Computed values

Formula	Symmetry	Case	Method	Remark	Result
Mo₄Se₃Te₅	Cm, monoclinic	-	r2SCAN+rVV10	-	formation energy from the elements -0.4 eV per atom
titanium tin oxide TiSnO₄	I4₁md, tetragonal	-	PET-MAD-S 1.6+D3(BJ) (machine-learned potential)	-	atomic volume 11 Å³ per atom
intermetallic IrPd₅	P6̄m2, hexagonal	(112̄0) face, 6.8 Å thick layer	r2SCAN+SOC	doubtful: it includes the strain energy of another functional's geometry	surface energy per unit area 1.9 J/m2
intermetallic Zr₄AuIn₃	P4/mmm, tetragonal	(110) face, 11.0 Å thick layer	r2SCAN	-	vacuum work function 3.9 eV
Cs3RbPt2Bi4	Amm2	-	PET-OMat-S (machine-learned potential)	-	Hill shear modulus 6.02 GPa; VRH Young's modulus 15.76 GPa; highest Γ-point phonon frequency of the simulation cell 171.0 1/cm; polycrystalline Poisson's ratio ν (Hill average) 0.309; aggregate compressional wave velocity V_P 1.806 km/s; shear sound speed (polycrystalline) 0.950 km/s
intermetallic Mg₂Sc₂Zr	I4/mmm, tetragonal	-	PET-OMAD-S (machine-learned potential)	without LO-TO splitting	maximum zone-center phonon frequency (no LO-TO splitting) 227 1/cm
Ta₂W₂S₇Se	Cm, monoclinic	free-standing 2D crystal, 2 ML	r2SCAN	doubtful: the gap is so narrow that the bands may be crossed or inverted	calculated min. direct gap 0.238 eV
zirconium germanide Zr₅Ge₄	P6₃/mcm, hexagonal	neutral Ge vacancy (8-fold site), 36-atom simulation cell, Zr-rich chemical potentials	r2SCAN+D3(BJ)-ATM	-	formation enthalpy -0.9 eV
Rb₄HCl₂Br	P2/m, monoclinic	neutral Rb vacancy (next to 2 Br, 3 Cl and 1 H), supercell size: 32 atoms	r2SCAN	doubtful	max. atomic spin moment m_s 0.381 Bohr magnetons
intermetallic WRu₂Ga	P4/mmm, tetragonal	Al on the Ga site, 1 in every 8 substituted	r2SCAN	-	lattice parameter a 2.985 Å; cell parameter along the c axis 6.306 Å; average nearest-neighbor distance at the 8-coordinate dopant site 2.593 Å; lattice volume change on a per-atom basis -0.086 %
CsTlTeSe₂	C2/m, monoclinic	(010) face, 8.1 Å thick layer	LDA	-	VBM depth below vacuum 4.0 eV
manganese palladium telluride MnPdTe₄	-	(010) surface slab, thickness ≈ 8 Å, indexed as {11-20} in the underlying hexagonal cell, Ni substituted for the outermost Mn	r2SCAN	-	magnetization M 0.3 μB per atom
GdVO4	I41/amd	Bi substituting for V, 1 in 6	PBEsol+SOC	doubtful	total spin moment m_s of the cell 41.73 Bohr magnetons; max. atomic spin moment m_s 6.745 Bohr magnetons; largest orbital moment magnitude on any atom 0.014 Bohr magnetons
KCN₆O₂	P1̄, triclinic	(010) face, 12.1 Å thick layer	HISS	-	calculated VBM–CBM gap 5.2 eV
intermetallic CoNi₂Cu	I4̄m2, tetragonal	neutral Cu on the Ni site (site 1 of 2), 36-atom cell, μ_i = μ_i(pure element)	PBEsol	-	formation enthalpy 0.2 eV
Zr8N3O2	C2/m	(100) surface, 15.6 Å film	HSE06	-	vacuum work function 4.3 eV
Sc4C2F3	-	sheet	r2SCAN	-	lattice parameter a 3.284 Å; thickness t measured between outermost atomic centres 10.29 Å
CaMg2Cu4	I4/mmm	neutral Cu vacancy, 28-atom cell	TASK	-	mean density of states in a window of roughly ±0.4 eV centred on E_F 0.339 states/eV per atom
intermetallic Ta₂Co	I4/mcm, tetragonal	Ir on the Co site, 1 in every 8 substituted	SevenNet-0 (machine-learned potential)	-	ΔE_sub -0.5 eV
thallium tin chloride TlSnCl₃	R3c, rhombohedral	In on the Sn site, 1 in every 6 substituted	optPBE-vdW	doubtful: the moment doesn't fit the electron count, so bands are partly filled on this k-mesh	total spin moment m_s of the cell 0.555 Bohr magnetons; max. atomic spin moment m_s 0.187 Bohr magnetons
Sr₃SeTe₂	Immm, orthorhombic	(001) face, 13.8 Å thick layer	HSE06	-	calculated VBM–CBM gap 2.2 eV
Al₃PAs₂	Cmc2₁, orthorhombic	(100) face, 11.9 Å thick layer	HSE06	-	mean distance to the closest neighbouring atom 2.388 Å; slab thickness between the outermost nuclei 10.28 Å; minimum atomic pair distance r_min 2.351 Å
intermetallic Sr₄Mg₃Al	P4/mmm, tetragonal	(110) face, 11.4 Å thick layer	HSE06	-	calculated VBM–CBM gap 0.0 eV
Ca₂Zn₂SiGe	P6̄m2, hexagonal	-	r2SCAN	-	atomic volume 21 Å³ per atom
In₆N₃PAs₂	P31m, trigonal	-	r2SCAN	-	formation energy from the elements 0.0 eV per atom
intermetallic Ta₆W₅Mo	Immm, orthorhombic	neutral Ta vacancy (next to 2 Mo and 6 W), supercell size: 24 atoms	optB88-vdW	-	mean density of states in a window of roughly ±0.4 eV centred on E_F 0.837 states/eV per atom
strontium osmium oxide SrOs₂O₆	P3̄1m, trigonal	(101̄1) face, 3.4 Å thick layer	r2SCAN+D3(BJ)	-	VBM depth below vacuum 4.5 eV
In₃GaN₂As₂	Amm2, orthorhombic	neutral As vacancy, supercell size: 32 atoms	EV93	-	mean density of states in a window of roughly ±0.4 eV centred on E_F 0.198 states/eV per atom
NaTlO2	I41/amd	(001) surface, 9.4 Å film	PBEsol	doubtful	vacuum work function 5.3 eV
AgTeI	C2/m, monoclinic	(100) face, 10.9 Å thick layer	HISS+SOC	-	calculated VBM–CBM gap 1.1 eV
Rb2AgPS4	P-1	(001) surface, 10.1 Å film	HSE06	-	surface energy per unit area 0.1 J/m2
intermetallic Ba₆Au₂Al	Fmmm, orthorhombic	(100) face, 5.7 Å thick layer	LDA	-	vacuum work function 1.2 eV